Simulation summary

r2SCAN meta-GGA predicts that a (102)-oriented Y4Fe3Al16 surface in #123 has a surface formation energy of 1.56 J/m².
r2SCAN meta-GGA gives RaHfO3 in #221 an average volume per atom of 15.0 Å^3/atom.
r2SCAN meta-GGA gives a (0001)-oriented DyPt4In4 surface in #194 a surface formation energy of 1.01 J/m².
r2SCAN meta-GGA predicts that AgCd2InS4 in I-42m has a donor level depth EC − ED (hydrogenic model) of 24.6 meV, an effective donor Bohr radius aD of 31.3 Å and a static relative permittivity εr screening a point charge of 9.3.
r²SCAN+rVV10 predicts that Ba3Pd4Bi4 in #71 has a magnetic moment of 0.00 μ_B/atom.
r²SCAN+rVV10 gives Zn4TeSe3 in R3m an enthalpy of formation of -0.73 eV per atom.
r2SCAN meta-GGA gives CaCuIn3 in Pnma an average volume per atom of 23.0 Å^3/atom.
r2SCAN meta-GGA gives CaY15Pt16P16 in #42 an enthalpy of formation of -1.50 eV per atom.
r2SCAN meta-GGA gives ordered Cd0.2Zn0.8S in #156 an enthalpy of formation of -0.92 eV per atom.
DD-RSH-CAM predicts that ZnIn2GeN4 in Pc has a calculated DD-RSH-CAM band gap of 1.82 eV.
HSE06 hybrid DFT predicts that Sc2SeS2 in #71 has a calculated bandgap energy of 2.13 eV.
RPBE predicts that a (20-21)-oriented PtCd2In surface in #194 has an electron work function of 3.75 eV.
GGA-PBEsol predicts that Hf24VGe15 in Imm2 has an incompressibility of 142 GPa.
r2SCAN meta-GGA predicts that Ba3Pd2Sn2 in #57 has a theoretical density of 6.58 g/cc, a decomposition energy (negative if stable) of 20 meV per atom, a crystal binding energy relative to isolated atoms of 3.75 eV per atom and a N(EF) of 0.41 per eV per atom.
r2SCAN meta-GGA gives UFeRh2 in #225 a theoretical density of 12.52 g/cc, a decomposition energy (negative if stable) of 216 meV per atom, a crystal binding energy relative to isolated atoms of 5.55 eV per atom and a N(EF) of 0.96 per eV per atom.
r2SCAN meta-GGA gives Bi5Ga2O12 in #12 a shear modulus of elasticity of 39 GPa and a Young's modulus of elasticity of 105 GPa.